Relaxed structures from a DFT study of the reaction SiHCl3* → SiHCl2* + Cl* on Si-terminated MnP-type RhSi(011) (axes b < a < c) precovered with 10.1 F per nm²

They can include metastable forms and reference structures, such as a clean host or a free molecule. Learned potentials proposed many of the starting structures, and made any amorphous part.

A slab (F16Rh48Si48), relaxed in rev-vdW-DF2 with the first 48 atoms held:
112
Lattice="13.2151 0 0 -5.5688 11.9845 0 0 0 25" pbc="T T F"
Si 12.645 1.027 6
Si 5.431 1.414 6
Si 7.949 4.023 6
Si 0.735 4.41 6
Si 3.253 7.019 6
Si 9.255 7.406 6
Si -1.443 10.016 6
Si 4.559 10.403 6
Rh 10.353 0.718 6.726
Rh 1.421 2.201 6.726
Rh 5.657 3.714 6.726
Rh 9.94 5.197 6.726
Rh 0.961 6.71 6.726
Rh 5.244 8.194 6.726
Rh -3.735 9.707 6.726
Rh 0.548 11.19 6.726
Rh 3.475 0.243 6.992
Rh 7.711 1.756 6.992
Rh -1.221 3.239 6.992
Rh 3.015 4.752 6.992
Rh 7.298 6.235 6.992
Rh -1.681 7.748 6.992
Rh 2.602 9.231 6.992
Rh 6.838 10.744 6.992
Si 3.701 2.543 7.718
Si 9.702 2.93 7.718
Si -0.995 5.539 7.718
Si 5.006 5.926 7.718
Si 7.524 8.535 7.718
Si 0.31 8.922 7.718
Si 2.828 11.531 7.718
Si -4.386 11.918 7.718
Si 0.161 2.173 8.795
Si 6.162 2.559 8.795
Si 8.68 5.169 8.795
Si 1.466 5.556 8.795
Si 3.984 8.165 8.795
Si -3.23 8.552 8.795
Si -0.712 11.161 8.795
Si 5.289 11.548 8.795
Rh 6.848 0.35 9.521
Rh 11.084 1.863 9.521
Rh 2.152 3.346 9.521
Rh 6.388 4.859 9.521
Rh -2.544 6.343 9.521
Rh 1.692 7.856 9.521
Rh 5.975 9.339 9.521
Rh -3.004 10.852 9.521
Rh 8.452 2.941 9.745
Rh -0.487 4.374 9.735
Rh 3.72 5.897 9.738
Rh 8.056 7.389 9.735
Rh -0.974 8.901 9.733
Rh 3.361 10.382 9.716
Rh 4.238 1.389 9.751
Rh 7.579 11.936 9.773
Si 1.972 1.105 10.445
Si 5.75 7.072 10.429
Si 1.058 10.07 10.437
Si 9.129 0.702 10.481
Si 4.407 3.711 10.525
Si 10.448 4.103 10.506
Si -0.273 6.696 10.5
Si 8.267 9.711 10.515
Si 11.669 0.758 11.643
Si 0.836 3.473 11.614
Si 6.903 3.734 11.611
Si 9.449 6.394 11.641
Si 2.209 6.74 11.679
Si 4.744 9.463 11.711
Si -2.47 9.749 11.675
Si 5.53 0.531 11.756
Rh 3.251 0.051 12.139
Rh 11.768 3.062 12.132
Rh 7.113 6.136 12.13
Rh 7.661 1.509 12.152
Rh 2.878 4.484 12.246
Rh 2.418 9.143 12.152
Rh 0.683 1.205 12.309
Rh -1.74 7.526 12.261
Rh 6.859 10.475 12.258
Rh 9.088 4.07 12.393
Rh 4.489 7.113 12.358
Rh 8.819 8.543 12.435
Rh -0.184 10.139 12.375
Rh 5.016 2.845 12.549
Rh 0.301 5.733 12.494
Rh 4.132 11.678 12.499
Si 6.479 8.256 13.235
Si 1.797 11.271 13.25
Si 0.496 8.021 13.285
Si 5.047 5.087 13.619
Si 9.515 1.877 13.69
F -3.605 11.51 14.136
F 11.064 2.352 14.173
F 1.267 2.212 14.27
Si 2.395 3.443 14.301
F 6.59 5.119 14.273
F 9.798 5.304 14.335
Si -2.137 6.362 14.264
Si 8.147 10.725 14.252
F -0.965 5.307 14.686
F 6.25 8.235 14.829
F 1.653 11.362 14.848
F 3.617 2.592 14.945
F 0.673 7.991 14.883
F 4.305 5.377 15.028
F 8.881 1.87 15.162
F 8.613 9.479 15.155
F 7.337 11.677 15.25
F 1.78 4.343 15.457
F -2.38 7.264 15.55
